Task: estimate the r2SCAN result for Hf$_{3}$Ni$_{2}$Si$_{4}$ (C2/m, no. 12).
Answer: ΔE$_{f}$ -0.80 eV/atom